Calculated properties

## Ca₃Ag₂Ga₉ in Immm
r²SCAN results
theoretical density: 5.94 g cm⁻³
energy above the convex hull of competing phases: 1 meV/atom
E_coh: 3.11 eV per atom
total DOS at the Fermi energy: 0.17 per eV per atom

## La₅RhTe₄ in P6₃/mmc
r2SCAN+rVV10 results
E_form: -1.53 eV per atom